First-principles data

TaRhCoPt [Pmmm, orthorhombic], -1% strain applied along the [001] axis by SevenNet-0 (machine-learned potential) -> average volume per atom 14 Å3/atom
LaAu$_{4}$Ge$_{3}$ [P4/mmm, tetragonal] by PET-OMat-S (machine-learned potential) -> average volume per atom 21 Å3/atom
Mg$_{2}$RuGa [P6$_{3}$/mmc, hexagonal] by r²SCAN -> average volume per atom 17 Å3/atom
FeNi$_{5}$Al$_{2}$ [I4/mmm, tetragonal] by r²SCAN -> average volume per atom 11 Å3/atom